First-principles data

Within SevenNet-l3i5 (machine-learned potential), the Ti-Nb-Al compound Ti2NbAl3 (P-3m1, #164) is found to have a lowest ω_opt(Γ) (< 0 if imaginary) of 95.59 cm⁻¹.

A two-dimensional structure of manganese(II) fluorosulfate (P-3, #147) (thickness of 2 layers) was studied in rVV10, where its highest spin magnetic moment among all atomic sites equals 4.364 μ_B.

Mg2PtAg3O6 (C2/m) was studied in MACE-MPA-0 (machine-learned potential), where its bulk modulus B equals 93 GPa.

Within SevenNet-0 (machine-learned potential), Ba2AuCu (R3m) is found to have an elastic constant C44 of 9.01 GPa, a VRH Poisson's ratio of 0.351, an aggregate compressional wave velocity V_P of 2.614 km s⁻¹, a v_t (polycrystal) of 1.253 km s⁻¹ and a Debye temperature from elastic wave velocities of 122.6 K.